NbCrN in P4/nmm, (110) surface, 6.4 Å film by optB88-vdW => density of states within about 0.2 eV of the Fermi energy 0.610 states/eV per atom
triclinic InGa$_5$AlSb$_7$ in P1, mid pair by PET-OMAD-S (machine-learned potential) => energy of the pair relative to the two isolated defects -0.038 eV
hexagonal HfTi$_6$SiC$_4$ in P$\bar{6}$m2 by DFT (r2SCAN) => length of lattice vector a 3.071 Å, c 18.83 Å
Ti3Pt2NiGe3 in P3m1 by DFT-PBEsol => Debye temperature (elastic) 362.0 K